{"compound": "Sn2SrPbO6", "space_group": "#123", "method": "r2SCAN meta-GGA", "calculated Eg [eV]": 2.20}
{"compound": "Ir3Nb(111)", "space_group": "#221", "system": "6.8 Å slab", "method": "PET-OMAD-S (machine-learned potential)", "specific surface energy [J m-2]": 2.69}
{"compound": "MoTaS4", "space_group": "#187", "system": "tungsten substituting for molybdenum, 1-in-4 replacement", "method": "PBE+D3(BJ)", "DOS within ~0.4 eV of EF [states/eV per atom]": 0.330}
{"compound": "ordered PtGe0.5Si0.5", "space_group": "#31", "method": "optB88-vdW", "DOS within ~0.2 eV of EF [states/eV per atom]": 0.250}
{"compound": "Hf4TiC5", "space_group": "R-3m", "method": "DFT-LDA", "remark": "doubtful: it includes the strain energy of another functional's geometry", "E_f [eV/atom]": -0.97}
{"compound": "B1 CdO", "method": "r2SCAN meta-GGA", "longitudinal acoustic velocity (polycrystalline average) [km s⁻¹]": 5.188, "polycrystalline transverse sound velocity [km s⁻¹]": 2.552, "Debye temperature from elastic constants [K]": 362.5, "observed": "Debye temperature = 255 K (NaCl type, 298 K, diffraction, X-ray Debye-Waller factors)"}
{"compound": "Cr2BaAs2", "space_group": "#139", "method": "r2SCAN meta-GGA", "remark": "not the ground state; doubtful: it includes the strain energy of another functional's geometry", "E_f [eV/atom]": -0.61}
{"compound": "ordered Zr0.5Ti0.5Si", "system": "(100)-cut slab, with a thickness of about 8 Å, orientation given in the ordered crystal's own axes", "method": "WC", "calculated Eg [eV]": 0.00}
{"compound": "ordered Ga0.5Al0.5As", "space_group": "#8", "system": "-0.8% biaxial strain in the (100) plane (hexagonal {0001})", "method": "HSE06@PBE", "calculated largest gap near EF [eV]": 1.738, "calculated gap between the highest occupied and lowest unoccupied levels [eV]": 1.738}
{"compound": "NaPd3", "space_group": "I4/mmm", "system": "(100) surface, 3.9 Å film", "method": "DFT (PBEsol)", "DOS within ~0.2 eV of EF [states/eV per atom]": 1.043}
{"compound": "MgGeAs2(010)", "space_group": "#33", "system": "12.6 Å slab", "method": "PBEsol+D3", "CBM depth below vacuum [eV]": 4.16}
{"compound": "Ga6P3Sb2As", "space_group": "#1", "system": "cadmium substituting for gallium (site 1 of 3), 1-in-18 replacement", "method": "DFT (PBE)", "remark": "doubtful", "substitutional energy [eV]": 0.88}
{"compound": "Mo3WS4Se4", "system": "sheet", "method": "DFT (PBE)", "remark": "doubtful: it includes the strain energy of another functional's geometry", "ΔE_mix vs. isostructural 2D WSSe and 2D MoSSe [meV atom⁻¹]": -1.693}
{"compound": "LaCsNF(11-20)", "space_group": "#160", "system": "7.7 Å slab", "method": "PET-MAD-S 1.6+D3(BJ) (machine-learned potential)", "specific surface energy [J m-2]": 0.76}
{"compound": "ordered MoS1.5Se0.5", "space_group": "#12", "system": "ultrathin sheet, 1-layer slab", "method": "PBE+D3(BJ)", "remark": "doubtful", "CBM depth below vacuum [eV]": 3.84}
{"compound": "NiCoTiSi6", "space_group": "#156", "system": "gallium substituting for silicon (next to 3 Co, 1 Ni and 6 Si), 16.7% Ga-doped", "method": "DFT (PBE)", "DOS within ~0.4 eV of EF [states/eV per atom]": 0.370}
{"compound": "Ni2CoFe(110)", "space_group": "#25", "system": "8.1 Å slab", "method": "r2SCAN meta-GGA", "magnetic moment [Bohr magnetons per atom]": 1.54}
{"compound": "Be2MgAs2", "space_group": "#164", "method": "DFT-LDA", "calculated smallest valence-to-conduction band gap at the same k-point [eV]": 2.353}
{"compound": "Mo2WSi6", "space_group": "#21", "system": "neutral antisite tungsten on the molybdenum sublattice, 36-atom supercell, elemental reference states", "method": "DFT (PBE)", "remark": "doubtful: it includes the strain energy of another functional's geometry", "formation energy [eV]": 0.61}
{"compound": "RbAgHfTe3", "space_group": "P21/m", "system": "(010) surface, 12.5 Å film", "method": "PW91", "calculated Eg [eV]": 0.99}
{"compound": "Al3Ni", "space_group": "#12", "method": "DFT (PBE)", "volume [Å³/atom]": 14.6}
{"compound": "NbTaLiNaO6", "space_group": "#146", "method": "SevenNet-l3i5 (machine-learned potential)", "bulk elastic modulus [GPa]": 97}
{"compound": "SnGeSi6O16", "space_group": "#69", "method": "SevenNet-l3i5 (machine-learned potential)", "volume [Å³/atom]": 8.8}
{"compound": "InSe", "system": "Zn substituting for In in a sheet, 1 in 24", "method": "r2SCAN meta-GGA", "total magnetization of the cell [μB]": 1, "maximum site-projected spin moment [μB]": 0.097}
{"compound": "ordered Mg0.5Zn0.5O(11-20)", "space_group": "#156", "system": "9.9 Å slab", "method": "r2SCAN+rVV10", "CBM depth below vacuum [eV]": 3.53}
{"compound": "ordered Ge0.25Si0.75O2", "space_group": "#65", "system": "neutral antisite germanium on the silicon sublattice (site 1 of 2), 48-atom supercell, elemental reference states", "method": "r2SCAN meta-GGA", "formation energy [eV]": 3.35}
{"compound": "ordered Ta0.5Nb0.5N(11-20)", "space_group": "#187", "system": "10.3 Å slab", "method": "DFT (PBEsol)", "work function Φ [eV]": 4.03}
{"compound": "AlTi3N4", "space_group": "#156", "system": "neutral lithium interstitial, 32-atom supercell, elemental reference states", "method": "PET-MAD-S 1.6 (machine-learned potential)", "formation energy [eV]": 1.53}
{"compound": "Rh2LiSi2", "space_group": "#127", "system": "germanium substituting for silicon, 1-in-12 replacement", "method": "r2SCAN meta-GGA", "substitutional energy [eV]": 0.71}
{"compound": "CsPbBr2Cl", "space_group": "P4/mmm", "method": "r2SCAN+D3(BJ)", "remark": "doubtful: it includes the strain energy of another functional's geometry", "excess enthalpy over a mechanical mixture of Pm-3m CsPbBr3 and Pm-3m CsPbCl3 [meV atom⁻¹]": 1.105}
{"compound": "Ga4P2AsSb", "space_group": "Cm", "system": "(010) surface, 8.0 Å film", "method": "DFT-LDA", "calculated smallest valence-to-conduction band gap at the same k-point [eV]": 1.337}
{"compound": "CrP", "system": "(001)-cut slab, approx. thickness 9 Å, Sb instead of the outermost P", "method": "DFT (PBEsol)", "DOS within ~0.2 eV of EF [states/eV per atom]": 0.821, "near-EF spin polarization [%]": 4.30, "maximum site-projected spin moment [μB]": 1.959}